Computed values

SiHCl3 adsorbed on a CoSi2(111) slab, Si-terminated and precovered with 3.4 EtCp per nm², 1.49 nm² cell
functional: RPBE//rev-vdW-DF2
remark: the same calculation in rev-vdW-DF2 missed its lab check on clean surfaces; the layer has a lower arrangement that the search missed; the clean surface's cell may differ in width
adsorption energy penalty vs. the clean surface (positive = weaker binding): 0.05 eV

the reaction N2H4* → 2 NH2* on Ir(111) precovered with 1.9 (Cp) per nm², 1.61 nm² cell
functional: harmonic transition-state theory on r2SCAN+rVV10//rev-vdW-DF2
remark: the same calculation in rev-vdW-DF2 missed its lab check on clean surfaces' barriers; the layer has a lower arrangement that the search missed
200 °C forward rate constant, log10(k/s⁻¹): 8.3
300 °C forward rate constant, log10(k/s⁻¹): 8.9
400 °C forward rate constant, log10(k/s⁻¹): 9.4

O vacancy near the a-Al2O3/c-In2O3(001) (bixbyite) interface, 4.8 Å into the bixbyite In2O3 from interface 2, at a site bonded to 4 In
functional: HSE06 hybrid DFT
remark: one site in one model; not converged with the cell's size; this method missed its lab check
effective U for charge state +1: 0.03 eV

amorphous Ga2O3, Ga atom (bonded to 5 O; 3.50 Å from the defect) at an O vacancy with one H 3.0 Å away (charge -1; as H on metal; the missing O was bonded to 3 Ga; the metals nearest to the vacant site are Ga at 1.0 Å, Ga at 1.8 Å, Ga at 2.5 Å, Ga at 3.0 Å and Ga at 3.2 Å)
functional: LAK on r2SCAN geometries
remark: such values missed their lab check; a learned potential made the glass; metals trap two of the electrons; includes a lasting rearrangement of the glass
⁷¹Ga quadrupolar coupling constant C_Q: -21.4 MHz

a-HfO2 with F coverage of 6.7 nm⁻², C atom (bonded to 3 H and C; one of 2 alike) of intact adsorbed ZnEt2, coverage 0.84 per nm²
functional: r2SCAN+rVV10
remark: one small patch, and a learned potential made the glass; the surface is metastable, as it has a lower form; a bond of the surface opens
length of the C–H bond: 1.09 Å
C–C bond length: 1.53 Å
height along the surface normal, measured from the adsorbate-free slab's topmost heavy atom: 0.6 Å

otherwise clean Si(001)-2×1, reaction CH3* → CH2* + H* (decomposition of an adsorbed fragment; the group's H moves to a surface Si atom that is bonded to its site, and its C atom bonds to a surface Si atom that is bonded to its site) at neighbouring atoms of two dimers in one row (Si-CH3 and Si-H), 2.36 nm² cell
functional: RPBE//r2SCAN+rVV10
remark: not checked against measurements; a state with two lone dangling bonds may have a lower, spin-polarized form
reaction energy (E_products − E_reactants): 0.41 eV

amorphous SiO2 between TaN(001) electrodes with 4.0 more O per nm², O on N's site (in the electrode's outer plane; nearest its centre are O at 0.0 Å, Ta at 2.2 Å and Ta at 2.3 Å) in a stack
functional: PBEsol on r2SCAN geometries
remark: atoms' shifts narrowly missed their lab check; one small model of the interface
defect-induced initial-state O 1s core-level shift for one atom 3.2 Å from the defect center: -0.05 eV
defect-induced initial-state N 1s core-level shift for one atom 3.3 Å from the defect center: 0.10 eV

reaction Rh(EtCp)(cod)* → Rh(cod)* + (EtCp)* on Rh(111) precovered with 5.7 NH per nm², 1.57 nm² cell, cod: 1,5-cyclooctadiene
functional: RPBE//rev-vdW-DF2
remark: any barrier to entering the layer is left out; the saddle is mainly another motion than the bond's breaking
transition-state level on the energy profile, with the gas-phase reactant as zero: 2.57 eV

a-SiO2 surface at a coverage of 4.1 F nm⁻², etch step (*O)2SiF2 + ClF3(g) → (*O)SiF3 + *OClF2 (ClF3 breaking the Si-O back bond; once the site has reacted with 1 HF), at the Si that starts bonded to F at 1.56, F at 1.57, O at 1.60 and O at 1.60 Å, whose 1.60 Å bond breaks, 1.45 nm² cell
functional: r2SCAN+rVV10
remark: one edge is a state of the slab's back; one patch of a glass that a learned potential made; one site of one small amorphous model; the surface is metastable, as it has a lower form
energy of the highest occupied state of the initial slab, referenced to vacuum: -8.84 eV
lowest unoccupied level of the slab relative to the vacuum level before reaction: -2.33 eV

Zn monomer at a close-packed step on V(110)
functional: transition-state theory on r2SCAN+rVV10 with PBEsol's prefactor
remark: this method missed its lab check on barriers; the program warned about an electronic state; the prefactor is assumed, and may be tenfold off
exchange rate per path for step descent at 25 °C: 31000 s⁻¹
exchange rate per path for step descent at 100 °C: 1.1e+06 s⁻¹
exchange rate per path for step descent at 250 °C: 6e+07 s⁻¹
exchange rate per path for step descent at 400 °C: 5.6e+08 s⁻¹

Ru impurity at the Σ27 (115)/[1-10] symmetric tilt grain boundary in fcc Cu, substituting for Cu, 1.0 solute atoms per nm²
functional: LAK + Landauer transport
remark: the same calculation in r2SCAN missed its lab check on pure metals' clean boundaries; may depend on the cell's size; may not be converged; the boundary changed form in its last relaxation
solute contribution to the specific grain boundary resistance: 0.146 fΩ m²
specific resistance: 0.270 fΩ m²
mean electron reflection probability: 23.3 %
conductance per area from the Landauer formula: 0.8633 ×10¹⁵ S/m²

the reaction Mo((CH3)3CN)2(N(CH3)2)2(g) + 4 SiH3Cl(g) → MoSi2(s) + (CH3)3CNH2(g) + CH3C(CH2)CH3(g) + 2 CH3NCH2(g) + 2 SiCl2(g) + 13/2 H2(g) + 1/2 N2(g)
functional: r2SCAN+rVV10//rev-vdW-DF2
remark: this method missed its lab check, putting depositions too far uphill
reaction energy (electronic): 4.10 eV
Gibbs free energy of reaction at 200 °C and 1 bar partial pressure of each gas: -1.57 eV
Gibbs free energy of reaction at 300 °C and 1 bar partial pressure of each gas: -2.61 eV
Gibbs free energy of reaction at 400 °C and 1 bar partial pressure of each gas: -3.66 eV

2H-molybdenum(IV) selenide, lead substituting for molybdenum (Pb_Mo)
functional: HSE06 hybrid DFT
remark: this charge state isn't settled
nearest-neighbour Pb–Se distance, charge state -4: 2.74 Å
Pb off-site displacement, q = -4: 0.07 Å

beta-trisilicon tetranitride [P63/m, hexagonal], hafnium substituting for silicon paired with carbon substituting for silicon (Hf_Si–C_Si), net spin 1 μB at charge +1 and 0 μB at charge 0, in a metastable form at charge 0
functional: HISS
remark: such barriers missed their lab check, and real ones can be far lower
hole capture barrier Eb (classical, CCD, initial charge state q = 0): 0.08 eV
Marcus-theory energy barrier to hole capture, initial charge 0: 0.06 eV

hexagonal AlTa2C [P63/mmc, hexagonal], F bound to the C vacancy, F next to 3 Ta and 3 Al
functional: r2SCAN meta-GGA
d_min(F-Ta): 2.11 Å
d_min(F-Al): 2.42 Å
d(F–nearest occupied ideal Ta site): 2.01 Å
shortest F–V_C distance: 2.2 Å

hexagonal niobium disilicide (NbSi2) [P6222, hexagonal], zinc substituting for silicon (Zn_Si)
functional: PBEsol on r2SCAN geometries
remark: not checked against measurements
Zn impurity formation energy, referenced to bulk Zn and bulk Si: 1.03 eV

bare α-Al2O3(0001), ordered monolayer of the phosphonic acid C6H2F5O3P (R-PO(OH)2 → RPO3H* + H*, R = pentafluorophenyl, H* on a surface anion), 2.04 molecules per nm², 2 per cell
functional: rev-vdW-DF2
remark: this kind of calculation missed its lab check; such changes were mostly too negative; protons moved, so the layer isn't quite the equation's product; includes a rearrangement of the surface
ΔΦ (vacuum level shift, no band bending): 1.07 eV

gaseous SiI(OMe), name: iodo(methoxo)silicon
functional: binary-encounter-Bethe (BEB) theory on Hartree-Fock orbitals with an ωB97M-V threshold
remark: this method missed its lab check
total electron-impact ionization cross section at the peak: 12.6 Å²

wurtzite AlN [P63mc], Sc on Al's site next to Ti on Al's site, charge -1, spin 1, about Cs symmetry, nucleus: Al with 4 N at 1.84 to 1.90 Å, 3.16 Å from the atom with the most spin, mean of 2 alike
functional: r2SCAN on HSE06 geometries
quadrupole coupling constant CQ(²⁷Al): -3.37 MHz
∫(ρ↑ − ρ↓) dV over the atom's Voronoi cell: 0.006 electrons

the reaction AlH(CH3)2* → AlH(CH3)* + CH3* on Al/Sc-terminated Al3Sc(111) precovered with 8.6 CH3 per nm², 1.16 nm² cell
functional: optB88-vdW//rev-vdW-DF2
remark: the same calculation in rev-vdW-DF2 missed its lab check on clean surfaces' barriers; the layer rearranges into a higher form than its reference, and a lower one may exist
reverse Ea relative to isolated adsorbed products: 0.48 eV

monoclinic zirconium(IV) oxide [P21/c, monoclinic], carbon substituting for oxygen paired with aluminum substituting for zirconium (C_O–Al_Zr), charge +2, spin 1/2, on the O site with 3 Zr at a mean 2.09 Å, about C1 symmetry, nucleus: O with 1 Al at 1.88 Å and 3 Zr at 2.19 to 2.30 Å, 2.72 Å from the atom with the most spin
functional: r2SCAN on HSE06 geometries
remark: the sign means little, as η is near 1
e²qQ/h for ¹⁷O: 0.79 MHz

F-covered Au(111) at a coverage of 1.1 F atoms/nm², starting from the clean surface, reaction F(g) → F(surface), 0.87 nm² cell
functional: r2SCAN+rVV10
remark: this method missed its lab check
mean reaction energy between zero coverage and this coverage: -2.90 eV

wurtzite zinc monoxide, nitrogen interstitial (N_i), charge 0, spin 1/2, about Cs symmetry
functional: PBEsol on HSE06 geometries
combined contribution of all nitrogen atoms to the net spin magnetisation: 0.67 electrons
combined contribution of all oxygen atoms to the net spin magnetisation: 0.25 electrons
combined contribution of all zinc atoms to the net spin magnetisation: 0.08 electrons

an O vacancy with added 2 H near the interface of orthorhombic Hf0.5Zr0.5O2(100) on amorphous Al2O3, 0.7 Å into the amorphous Al2O3 from interface 1
functional: HSE06 hybrid DFT
remark: one site in one model; a lower structure may be missing; not checked against measurements
reaction energy of passivation, atoms exchanged with H2 molecules (negative if exothermic), EF at gap center of orthorhombic Hf0.5Zr0.5O2: -0.04 eV

reaction Ti(CH3)Cp2* → Ti(CH3)(Cp)* + (Cp)* on Si-terminated TiSi(210) (axes b < c < a)
functional: optB88-vdW//rev-vdW-DF2
remark: the same calculation in rev-vdW-DF2 missed its lab check; the barrier may be too low, as DFT didn't follow the whole path
activation energy from the adsorbed reactant: 0.29 eV

B3 aluminium arsenide, manganese hopping between interstitial positions, path: the lowest for long-range travel, charge +2
functional: HSE06 hybrid DFT
remark: not checked against measurements
activation energy for migration: 0.93 eV
migration volume (positive if pressure raises the barrier): 3.4 Å³
slope of migration energy vs. tensile biaxial strain in the (001) plane: -17 meV/%
minimum strain derivative of the migration barrier over orientations, uniaxial stress along [110] (tensile strain positive): -20 meV/%
highest change in migration barrier per unit tensile strain over all orientations, uniaxial stress along [110]: 3 meV/%

SiH3CH3* → CH3* + SiH3* step on a mixed Co/Si-terminated CoSi(100) slab carrying 1.3 co-adsorbed iPr-amd per nm², 1.56 nm² cell, iPr-amd: N,N'-diisopropylacetamidinate
functional: optB88-vdW//rev-vdW-DF2
remark: the same calculation in rev-vdW-DF2 missed its lab check on clean surfaces' barriers; the barrier may be too high, as the path starts above the reactants' lowest state; the clean surface was searched harder than the layer; the clean surface's cell may differ in width; the clean surface's value is doubtful
difference in gas-referenced transition-state energy between the covered and clean surfaces (covered − clean): 0.26 eV

GaF3(01-12), fivefold site, ligand transfer F* + HBr → Br* + HF, which hands Br to a top Ga atom (originally bonded to 5 F), 2.01 nm² cell
functional: r2SCAN+rVV10
remark: this method missed its lab check on barriers; a higher saddle may lie on the way; a lower path may exist; the saddle covers only a later part of the step; the saddle covers only part of the step
backward barrier from the adsorbed product state: 1.29 eV

amorphous Al2O3 on amorphous InGaZnO4, added F atom (bonded to 1 Zn at 2.02 Å and 1 In at 2.12 Å with an angle of 100°; 6.0 Å into the amorphous InGaZnO4 from the interface) at an O vacancy with added F (charge +1; 6.0 Å into the amorphous InGaZnO4 from the interface) in a stack
functional: HSE06 hybrid DFT
remark: one small model of the interface; includes a wider rearrangement of the stack
ground-state intrinsic atomic orbital (IAO) charge on the fluorine atom: -0.61 e

gaseous SnH2(OH)2, name: dihydridodihydroxotin
functional: binary-encounter-Bethe (BEB) theory on G0W0 levels//ωB97X-D3(BJ)
remark: not checked against measurements
total electron-impact ionization cross section at 12 eV: 0.0764 Å²
total electron-impact ionization cross section at 15 eV: 0.959 Å²
total electron-impact ionization cross section at 20 eV: 2.84 Å²
total electron-impact ionization cross section at 30 eV: 5.54 Å²
total electron-impact ionization cross section at 50 eV: 7.84 Å²
total electron-impact ionization cross section at 70 eV: 8.43 Å²

a rearranged form of hydroxylated tetragonal SrTiO3(001), SrO-ended, with OH that bridge two Sr and lattice OH, after replacing 0.8 OH per nm² by Cl, 1.21 nm² cell
functional: HSE06//r2SCAN+rVV10
E_vac(modified) − E_vac(unmodified), each relative to the potential deep in the slab: 0.73 eV

a-InZnO (In:Zn = 2:1), Zn atom (neighbours O at 1.94, 2.02, 2.06 and 2.10 Å; nearest metal Zn at 2.93 Å; 4.0 Å from the defect) at an O vacancy holding one H (charge 0; as H on metal; the missing O was bonded to 2 In and 2 Zn; nearest metals Zn at 1.8 Å, Zn at 2.1 Å, In at 2.5 Å, In at 2.8 Å and In at 3.1 Å)
functional: HSE06 on r2SCAN geometries
remark: not checked against measurements; a learned potential made the glass; it may ionize in a larger cell; the isotropic part lacks core polarization; this form is never the stable one in HSE06
⁶⁷Zn isotropic hf coupling: 32.0 MHz
smallest-magnitude ⁶⁷Zn A-tensor principal component: 27.6 MHz
intermediate-magnitude principal value of the ⁶⁷Zn hyperfine tensor: 29.1 MHz
largest-magnitude principal component of the zinc-67 hyperfine interaction: 39.4 MHz